DFT-r2SCAN gives δ-gadolinium pyrosilicate (2 1 0) (#62) (outermost layer O, subsurface O) a surface relaxation Δz of the outer O atoms (relative to the slab center, outward positive) of -0.15 Å.
r2SCAN+U predicts that manganese metasilicate (0 0 1) (#60) (outermost layer O, subsurface SiO) has a computed E_g,surf of 2.78 eV.
DFT-HSE06 predicts that the V(F) defect in Al6NaRb2F21 (#5) (4c lattice site at (0.14, 0.72, 0.12) in reduced coordinates) (remark: By its imaginary polar vibration the perfect crystal would distort at 0 K, and these numbers are for the undistorted form) has a (+1/0) CTL above the VBM of 7.38 eV, a (+1/0) CTL below the CBM of 2.19 eV, a (0/-1) CTL above the VBM of 8.24 eV and a (0/-1) CTL below the CBM of 1.33 eV.
DFT-r2SCAN gives the (0001) surface of SrCaCu2As2 (P-3m1) (ending in half a plane of Ca over CuAs) (remark: The ionisation energy lies outside the usual range, so it may be wrong) a surface relaxation Δz of the outer Ca atoms (relative to the slab center, outward positive) of -0.40 Å.
r2SCAN with HSE06 band edges predicts that N on O's site in rutile GeO2 (P42/mnm) has a 0–0 transition energy for hole capture starting from charge state -1 of 2.38 eV, a lattice relaxation energy for hole capture by the -1 charge state of 1.06 eV, a mean energy of the phonons coupled to hole capture by a centre of charge -1 of 65 meV, a lower-bound estimate of the Huang–Rhys parameter S for hole trapping in charge state -1 of 16.3, a classical barrier height E_b for nonradiative h⁺ capture at q = -1 of 0.41 eV and an emission peak energy for radiative hole capture in charge state -1 of 1.32 eV.
r2SCAN+rVV10 predicts that Sn2AgSb3 (0 1 0) (#9) (outermost layer AgSnSb2, subsurface Sn2Sb2) has a γ_surf of 0.59 J m⁻².
DFT-r2SCAN gives Sr6Li23 (1 0 0) (#225) (outermost layer Li3Sr4, subsurface 4 Li) a work function of 2.66 eV.
DFT-r2SCAN predicts that Al3ScC3 (0001) (#194) (outermost layer a half layer of Sc, subsurface C) has a scalar surface stress ½ Tr f (positive if tensile) of -1.8 N/m.
r2SCAN with HSE06 band edges predicts that the V(Ge) defect in Mg2Ge3O8 (#12) (Wyckoff position 2a (0, 0, 0)) has a (-3/-4) CTL above the VBM of 3.87 eV and a (-3/-4) CTL below the CBM of 1.45 eV.
DFT-r2SCAN predicts that the (10-11) surface of Hf9Mo4Si (P63/mmc) (ending in Mo over Hf) has a work function of 3.84 eV.
DFT-r2SCAN predicts that the (1 1 0) surface of minium (red lead) (outermost layer Pb, subsurface O) has a computed E_g,surf of 1.53 eV.
DFT-HSE06 gives the H(i) defect in NbTa3Li4O12 (#146) a (+1/0) CTL above the VBM of 4.33 eV, a (+1/0) CTL below the CBM of 0.86 eV, a (0/-1) CTL above the VBM of 4.74 eV and a (0/-1) CTL below the CBM of 0.45 eV.
DFT-r2SCAN predicts that the (11-23) surface of Mg9Si5 (P63/m) (ending in Si over Mg2Si3, Si and Mg) has a γ_surf of 0.87 J m⁻².
DFT-r2SCAN gives γ-copper pyrovanadate (1 -1 0) (outermost layer Cu2O, subsurface 3 O, from the bulk band edges) an ionization potential (IP) of 7.31 eV.
r2SCAN+rVV10 predicts that BiRb3Se3 (1 1 0) (#198) (outermost layer Se, subsurface Rb, from the bulk band edges) has an ionization potential (IP) of 5.03 eV.
DFT-HSE06 gives the As(Si)-C(i) complex in c-silicon (remark: at or just beyond a band edge in HSE06) a (+2/+1) CTL above the VBM of -0.09 eV and a (+2/+1) CTL below the CBM of 1.23 eV.